First-principles data

Task: estimate the r²SCAN+rVV10 result for the 119Sn nuclear gamma resonance (NGR) spectrum of ordered La2Sn0.5Si0.5Te [P2/m].
Answer: Sn IS vs. CaSnO3 or SnO2 2.02 mm/s, Sn quadrupole splitting -0.22 mm/s, V_zz(Sn) 2.32 ×10²¹ V/m² and asymmetry parameter η of the Sn EFG tensor 0.92

Q: What does r²SCAN+rVV10 give for the 119Sn Mössbauer spectrum of Bi2Sn2Te5 [P-3m1]?
A: The Sn IS vs. CaSnO3 or SnO2 is 3.09 mm/s, the Sn quadrupole splitting is 0.38 mm/s, the V_zz(Sn) is -4.62 ×10²¹ V/m² and the asymmetry parameter η of the Sn EFG tensor is 0.00.

Q: What does r2SCAN meta-GGA give for the 119Sn nuclear gamma resonance (NGR) spectrum of Ti-W-Sn compound Ti5WSn2 [I4/mmm]?
A: The Sn IS vs. CaSnO3 or SnO2 is 1.65 mm/s, the Sn quadrupole splitting is 0.67 mm/s, the V_zz(Sn) is -8.06 ×10²¹ V/m² and the asymmetry parameter η of the Sn EFG tensor is 0.00.

Q: What does r2SCAN meta-GGA give for the 119Sn Mössbauer spectrum of ZnMnSnO4 [P4122]?
A: The Sn IS vs. CaSnO3 or SnO2 is 0.67 mm/s, the Sn quadrupole splitting is 0.02 mm/s, the V_zz(Sn) is -0.173 ×10²¹ V/m² and the asymmetry parameter η of the Sn EFG tensor is 0.80.

Task: estimate the r2SCAN meta-GGA result for the 119Sn nuclear gamma resonance (NGR) spectrum of scandium tin telluride (Sc8Sn2Te) [C2/m].
Answer: Sn IS vs. CaSnO3 or SnO2 1.76 mm/s, Sn quadrupole splitting 0.56 mm/s, V_zz(Sn) -6.33 ×10²¹ V/m² and asymmetry parameter η of the Sn EFG tensor 0.61

Task: estimate the r²SCAN+rVV10 result for the 119Sn nuclear gamma resonance (NGR) spectrum of scandium tin telluride (ScSnTe3) [P2_1/m].
Answer: Sn IS vs. CaSnO3 or SnO2 2.72 mm/s, Sn quadrupole splitting -0.32 mm/s, V_zz(Sn) 3.86 ×10²¹ V/m² and asymmetry parameter η of the Sn EFG tensor 0.06

Task: estimate the r²SCAN+rVV10 result for the 119Sn Mössbauer spectrum of RbAcSnS3 [P21/m].
Answer: Sn IS vs. CaSnO3 or SnO2 2.85 mm/s, Sn quadrupole splitting 1.15 mm/s, V_zz(Sn) -13.9 ×10²¹ V/m² and asymmetry parameter η of the Sn EFG tensor 0.07

Task: estimate the r2SCAN meta-GGA result for the 119Sn nuclear gamma resonance (NGR) spectrum of copper chromium tin sulfide (CuCrSnS4) [Imma].
Answer: Sn IS vs. CaSnO3 or SnO2 1.33 mm/s, Sn quadrupole splitting 0.19 mm/s, V_zz(Sn) -2.33 ×10²¹ V/m² and asymmetry parameter η of the Sn EFG tensor 0.20